Computed values

hexagonal CsThAu₄ [No. 191]
functional: r2SCAN+rVV10
mass density: 11.29 g/cm³
energy relative to competing phases: 39 meV atom⁻¹
cohesive energy E_c: 4.25 eV atom⁻¹
total DOS at the Fermi energy: 0.57 per eV per atom

cubic BaMo₃B₃ [No. 223]
functional: r2SCAN
mass density: 6.65 g/cm³
energy relative to competing phases: 804 meV atom⁻¹
cohesive energy E_c: 5.00 eV atom⁻¹
total DOS at the Fermi energy: 0.85 per eV per atom

trigonal Zr₂TlPbN [No. 156]
functional: r2SCAN
mass density: 9.46 g/cm³
energy relative to competing phases: 160 meV atom⁻¹
cohesive energy E_c: 4.97 eV atom⁻¹
total DOS at the Fermi energy: 0.59 per eV per atom

MgPt2 [Pnma]
functional: r2SCAN
mass density: 14.93 g/cm³
energy relative to competing phases: 18 meV atom⁻¹
cohesive energy E_c: 5.06 eV atom⁻¹
total DOS at the Fermi energy: 0.43 per eV per atom

hexagonal La₂NiGa₃ [No. 191]
functional: r2SCAN
mass density: 6.59 g/cm³
energy relative to competing phases: 73 meV atom⁻¹
cohesive energy E_c: 4.15 eV atom⁻¹
total DOS at the Fermi energy: 0.90 per eV per atom

tetragonal TiPd [No. 123]
functional: r2SCAN+rVV10
mass density: 8.39 g/cm³
energy relative to competing phases: 7 meV atom⁻¹
cohesive energy E_c: 5.23 eV atom⁻¹
total DOS at the Fermi energy: 0.78 per eV per atom

monoclinic ordered Mg₀.₅Cd₀.₅F₂ [No. 13]
functional: r2SCAN
mass density: 4.67 g/cm³
energy relative to competing phases: 29 meV atom⁻¹
cohesive energy E_c: 4.19 eV atom⁻¹

cubic AuIn₂ [No. 225]
functional: r2SCAN+rVV10
mass density: 10.20 g/cm³
energy relative to competing phases: -60 meV atom⁻¹
cohesive energy E_c: 3.33 eV atom⁻¹
total DOS at the Fermi energy: 0.32 per eV per atom
observed: density 10.3 g/cm³

cubic Ce₄Rh₃ [No. 220]
functional: PBE
mass density: 8.75 g/cm³
energy relative to competing phases: 4 meV atom⁻¹
cohesive energy E_c: 5.59 eV atom⁻¹
total DOS at the Fermi energy: 2.64 per eV per atom

hexagonal RuAl₃ [No. 194]
functional: r2SCAN
mass density: 4.96 g/cm³
energy relative to competing phases: 14 meV atom⁻¹
cohesive energy E_c: 4.85 eV atom⁻¹
total DOS at the Fermi energy: 0.24 per eV per atom

BaHF [Pnma]
functional: r2SCAN
mass density: 4.64 g/cm³
energy relative to competing phases: 1 meV atom⁻¹
cohesive energy E_c: 4.15 eV atom⁻¹

Os2TaAl [Fm-3m]
functional: r2SCAN
mass density: 16.49 g/cm³
energy relative to competing phases: -185 meV atom⁻¹
cohesive energy E_c: 7.60 eV atom⁻¹
total DOS at the Fermi energy: 0.03 per eV per atom